## [Fe(NO₃)₂(H₂O)₃](aq), pentagonal bipyramidal, quintet, ligand bound by 4 O; ligand, in any protonation state: nitrate
B3LYP-D4/C-PCM with no outer waters results
distance from Fe to the nearest O donor atom of the ligand: 2.223 Å
longest Fe–O(L) distance: 2.318 Å
length of the shortest Fe–OH₂ bond: 2.137 Å
longest Fe–O(H2O) bond: 2.151 Å